DFT results

HSE run on α-quartz silica in No. 154, defect pair of fluorine in an interstitial position and fluorine at the oxygen position, charge -1, spin 1/2, about C1 symmetry, nucleus: O with 2 Si at 1.60 to 1.63 Å, 1.63 Å from the atom with the most spin (remark: this charge is never the stable one) finished: site-projected net spin of p character (PAW sphere) = 0.018 electrons